Calculated properties

formula, system, method, remark, total energy minus that of the bulk rutile (P42/mnm) phase [meV per cation], ΔE_bulk of the parent crystal vs. rutile (P42/mnm) [meV per cation]
a free-standing (110) film of 10 cation layers cut from anatase (I41/amd) TiO2, bare, r2SCAN+rVV10, not checked against measurements; these methods wrongly put other TiO2 phases below rutile, 475.6, -4.3